DFT results

Crystal & Case & Functional & Remark & EB(In 3d) − ⟨EB(In 3d, defect-free film)⟩ [eV] \\
\hline
amorphous InGaZnO4 quenched at 270 K/ps & In atom (with a share of the trapped electrons; neighbours O at 2.08, 2.13 and 2.29 Å; nearest metal In at 3.08 Å; 1.74 Å from the defect) at an O vacancy (charge 0; the missing O was bonded to 2 In and 1 Ga; nearest metals In at 1.7 Å, In at 2.1 Å, Ga at 2.4 Å, Ga at 3.1 Å and Ga at 3.4 Å) & LAK ΔSCF on r2SCAN geometries & not checked against measurements; a learned potential made the glass; the structure isn't a minimum in HSE06 & -0.66 \\
glassy In2O3 & In atom (neighbours O at 2.14, 2.14, 2.15, 2.20, 2.24 and 2.41 Å; nearest metal In at 3.34 Å), quenched, defect-free, sample ID 4 & HSE06 ΔSCF on r2SCAN geometries & not checked against measurements; a learned potential made the glass & -0.14 \\